vdW-DF-C09 predicts that rhombohedral SrAu (No. 166) has a formation energy per atom of -0.50 eV per atom.
optPBE-vdW gives orthorhombic Ta<sub>3</sub>PtB<sub>4</sub> (No. 47) a formation energy per atom of -0.64 eV per atom.
vdW-DF3-opt1 gives orthorhombic Sc<sub>5</sub>InN<sub>6</sub> (No. 47) a formation energy per atom of -1.83 eV per atom.
DFT (PBEsol) predicts that Na2LiSb (P63/mmc) has a formation energy per atom of -0.50 eV per atom.
MS2 gives hexagonal TaTiN<sub>2</sub> (No. 189) (remark: doubtful: it includes the strain energy of another functional's geometry) a formation energy per atom of -1.33 eV per atom.
WC predicts that RbNaAg2Se2 (P-3m1) has a formation energy per atom of -0.67 eV per atom.
r2SCAN meta-GGA gives TiPdGe (P63/mmc) a formation energy per atom of -0.62 eV per atom.
DFT (PBEsol) predicts that triclinic KBiIn<sub>2</sub>I<sub>5</sub>Cl (No. 1) has a formation energy per atom of -0.85 eV per atom.
optB88-vdW gives tetragonal Ti<sub>8</sub>Pd (No. 139) (remark: doubtful: it includes the strain energy of another functional's geometry) a formation energy per atom of -0.10 eV per atom.
vdW-DF-cx predicts that Ga5N2Sb3 (R3m) (remark: doubtful: it includes the strain energy of another functional's geometry) has a formation energy per atom of 0.17 eV per atom.
HSE06 hybrid DFT gives rhombohedral Mo<sub>2</sub>C (dimolybdenum carbide) (No. 166) a formation energy per atom of -0.08 eV per atom. In experiments on Mo2C (phase not stated), the formation enthalpy is -10.9 kcal/mol, or -0.158 eV/atom (298 K).
r2SCAN meta-GGA gives triclinic Cd<sub>3</sub>HgZn<sub>2</sub>Se<sub>6</sub> (No. 1) a formation energy per atom of -0.70 eV per atom.
PET-OMAD-S (machine-learned potential) predicts that tetragonal Ag<sub>3</sub>PdAl<sub>3</sub> (No. 107) has a formation energy per atom of -0.29 eV per atom.
DFT-LDA gives monoclinic InGaTe<sub>3</sub> (No. 11) a formation energy per atom of -0.21 eV per atom.
r2SCAN meta-GGA gives rhombohedral Mg<sub>2</sub>AlBiO<sub>6</sub> (No. 146) a formation energy per atom of -2.34 eV per atom.
HSE06 hybrid DFT gives hexagonal KCaCO<sub>3</sub>F (No. 187) a formation energy per atom of -2.54 eV per atom.
HSE06 hybrid DFT predicts that orthorhombic RuB<sub>2</sub> (ruthenium diboride) (No. 59) has a formation energy per atom of -0.39 eV per atom.
r2SCAN+D3(BJ)-ATM predicts that orthorhombic Cd<sub>2</sub>SiO<sub>4</sub> (cadmium orthosilicate) (No. 70) has a formation energy per atom of -2.09 eV per atom.
BLYP predicts that tetragonal Ta<sub>2</sub>Hf<sub>2</sub>Ru (No. 139) has a formation energy per atom of -0.13 eV per atom.
r2SCAN+D3(BJ)-ATM predicts that hexagonal BaMgOS (No. 186) has a formation energy per atom of -2.47 eV per atom.
DFT (PBEsol) gives cubic MgIrPtZn (No. 216) a formation energy per atom of -0.42 eV per atom.
MS-PBEl predicts that monoclinic Be<sub>5</sub>NbO<sub>6</sub> (No. 12) has a formation energy per atom of -1.78 eV per atom.
PET-MAD-S 1.6 (machine-learned potential) predicts that tetragonal Zr<sub>2</sub>Si<sub>2</sub>TeSe (No. 99) has a formation energy per atom of -1.04 eV per atom.
RPA@r2SCAN gives L12 TiPt<sub>3</sub> (No. 221) a formation energy per atom of -0.88 eV per atom.